DFT results

Crystal & System & Functional & Remark & Carbon 1s ionisation energy referred to the adsorbate-free surface's vacuum level after calibration against a single measured line [eV] \\
\hline
amorphous SiO2 with 4.1 Si-CH3 per nm² & C atom (in a molecule with no bond to the surface; bonded to H and 2 C; one of 5 alike) of intact adsorbed aniline, coverage 0.69 per nm² & r2SCAN ΔSCF on r2SCAN+rVV10 geometries & its lab check passed, but had no case like this; one small patch, and a learned potential made the glass & 288.71 \\